Simulation summary

We ran r2SCAN meta-GGA on the fcc Cu Σ13 (431)[-111] symmetric tilt grain boundary containing Zn (solute swapped for a Cu atom 3.1 Å from the plane of the boundary, one per 0.98 nm² of boundary area) (remark: this method missed its lab check) and found that its impurity segregation energy with respect to the substitutional position in bulk Cu (negative = attractive) is -0.06 eV. When W at the coincidence interface of Cu(111) with Si-terminated 3C-SiC(111) (substituting for Cu 0.8 Å from the interface plane, one solute atom per 0.72 nm², matched at 13:9 surface cells, rotated by 13.9°, SiC strained by -1.4% and -1.4%) is calculated with r2SCAN meta-GGA (remark: not checked against measurements; an idealized interface, with no sites tried inside the SiC), the impurity segregation energy with respect to the substitutional position in bulk Cu (negative = attractive) is -0.82 eV. We ran RPBE on palladium segregated at the Cu(111)∥Ti(0001) coincidence interface (0.66 nm² of interface per solute atom, supercell with 4:3 surface cells, rotation angle 30°, in-plane strains in Ti of -0.6% and -0.6%) (remark: not checked against measurements; an idealized interface, with no sites tried inside the Ti) and found that its solute segregation energy to the lowest-energy site from a substitutional site in bulk Cu (negative if bound) is -0.35 eV.